formula, case, method, remark, result
oxygen vacancy near the a-Al2O3/a-InGaZn4O7 interface, "within a-Al2O3, 3.9 Å beyond interface 2, first shell of 4 Al", HISS, one site in one model; one charge is only metastable; the same calculation in HSE06 missed its lab check, "E_t − E_v (+1/0), a-InGaZn4O7 4.26 eV"
N-on-O substitutional defect near the amorphous HfO2/amorphous InGaZn4O7 heterointerface, "within non-crystalline InGaZn4O7, 2.7 Å from interface no. 1", r2SCAN, one site in one model; a metastable level in HSE06; the glass itself may hold the carrier; includes a wider rearrangement of the stack; the same calculation in HSE06 missed its lab check, "E_t − E_v (+2/+1), a-InGaZn4O7 1.11 eV"